amorphous In-Ga-Zn oxide (In:Ga:Zn = 1:3:6), O atom (neighbours Ga at 1.90 Å (which has 3 O), Ga at 2.02 Å (5 O), Ga at 2.04 Å (4 O), Zn at 2.06 Å (4 O); 3.06 Å from the defect) at an O vacancy holding one H (charge 0; as H on metal; the missing O was bonded to 1 Ga and 3 Zn; nearest metals Zn at 1.8 Å, Zn at 2.0 Å, Ga at 2.2 Å, Zn at 2.5 Å and Zn at 3.2 Å) by HSE06 on r2SCAN geometries (remark: not checked against measurements; a learned potential made the glass; this form is never the stable one in HSE06) => isotropic ¹⁷O hyperfine coupling -71.0 MHz, principal ¹⁷O hyperfine value (smallest in size) -61.3 MHz, principal ¹⁷O hyperfine value (middle in size) -61.6 MHz, principal ¹⁷O hyperfine value (largest in size) -90.2 MHz
Sb_Si in tetragonal MoSi2(110) (Mo/Si termination, site depth 2.3 Å) by r2SCAN+rVV10 on rescaled rev-vdW-DF2 geometries (remark: the same calculation in rev-vdW-DF2 missed its lab check on pure metals) => substitution energy (Sb taken from gaseous SbH3 minus 3/2 H2, Si returned to solid Si) 0.81 eV, segregation energy (from the like site 4.5 Å deep, negative if this site is favored) 0.00 eV